At the CCSD(T)//ωB97X-D3(BJ) level, the protolytic elimination of HF from InF2I + HI to form InFI2 in the gas phase shows a 298 K reaction enthalpy of -89.7 kJ mol⁻¹.
According to RPBE//rev-vdW-DF2, splitting of CH3OH* into CH3* and OH* on the (0001) face of ruthenium with preadsorbed chlorine at 5.9 × 10¹⁴ cm⁻² (1.02 nm² cell) (remark: not checked against measurements) has a reaction energy at infinite separation of the adsorbed species of 0.13 eV.
At the r²SCAN level, S replacing C paired with B replacing C (S_C–B_C) in 4H-SiC (in its lowest form at each charge) (remark: not checked against measurements) shows a defect relaxation volume in charge state +1 at E_F = E_VBM of 14.5 Å3, a relaxation volume ΔV_rel of the +1 charge state, Fermi energy at the conduction band edge of 14.9 Å3, a sensitivity of the defect formation energy to biaxial tensile strain in the (001) plane, charge state +1, electron chemical potential at the VBM of -420 meV/%, a minimum ∂E_form/∂ε over orientations, uniaxial tension along [100] with lateral relaxation, charge state +1, Fermi level at E_v of -169 meV/% and an upper limit over orientations of the formation energy vs. tensile strain slope, uniaxial stress along [100], charge +1, Fermi energy at the valence band edge of -168 meV/%.
At the HSE06 level, F replacing O paired with Al replacing Ge (F_O–Al_Ge) in α-quartz GeO2 (space group P3121, trigonal) (charge +1, spin 1/2, about C1 symmetry, nucleus: O with 1 Al at 1.68 Å and 1 Ge at 1.73 Å, 2.77 Å from the atom with the most spin) (remark: HSE06, which gave the structure, may spread the hole too far) shows a Fermi contact hyperfine coupling a_iso of ¹⁷O of -3.33 MHz, a ¹⁷O dipolar hyperfine coupling T (A∥ = a_iso + 2T) of -10.7 MHz, a ¹⁷O C_Q of -5.57 MHz, an EFG asymmetry (V_xx − V_yy)/V_zz of 0.37, a spin density integrated over the atom's Voronoi cell of 0.062 electrons and a N_s↑ − N_s↓ in the atom's PAW sphere of 0.001 electrons.
According to BEEF-vdW on rev-vdW-DF2 geometries, an ordered monolayer of the carboxylic acid C7H6O2 (R-COOH → RCOO* + ½ H2, R = phenyl) on clean tetragonal W2N(001) with the β-Mo2N structure (3.64 molecules per nm², 2 per cell) (remark: not checked against measurements) has a work function of the bare surface of 4.18 eV.
According to harmonic transition-state theory on optB88-vdW//rev-vdW-DF2, the reaction Ir(cod)(Cp)* + H* → Ir(cod)* + CpH* on Ir(211) (cod: 1,5-cyclooctadiene) (remark: the same calculation in rev-vdW-DF2 missed its lab check on barriers; an adsorbate's ring lies on the surface, and has nearly left its metal; the saddle is only one stage's, and another may be higher; the barrier may be far too high, as the path may not begin at the reactant's lowest pose; DFT didn't follow the whole path) has a log10(k_f/s⁻¹) at 200 °C, per site at unit coverages of -15.9, a log10(k_f/s⁻¹) at 300 °C, per site at unit coverages of -10.8 and a log10(k_f/s⁻¹) at 400 °C, per site at unit coverages of -7.2.
According to r2SCAN+rVV10, the reaction CH3* → CH2* + H* (decomposition of an adsorbed fragment; the group's H moves to a surface Ga atom that is two bonds from its site, and its C atom bonds to a surface Sb atom that is bonded to its site) at two bonded surface atoms (Ga-CH3 and Sb-H) on otherwise clean GaSb(110) surface (1.58 nm² cell) (remark: not checked against measurements) has an E_rxn of 1.22 eV.
At the PBEsol on HSE06 geometries level, Li replacing Mg (Li_Mg) in MgO (charge +1, spin 1, about Cs symmetry, nucleus: O with 6 Mg at 2.06 to 2.13 Å, 2.95 Å from the atom with the most spin, mean of 2 alike) (remark: HSE06, which gave the structure, may spread the hole too far) shows a Fermi contact hyperfine coupling a_iso of ¹⁷O of -0.31 MHz, a ¹⁷O dipolar hyperfine coupling T (A∥ = a_iso + 2T) of -2.55 MHz, a ¹⁷O C_Q of -0.47 MHz and a spin density integrated over the atom's Voronoi cell of 0.035 electrons.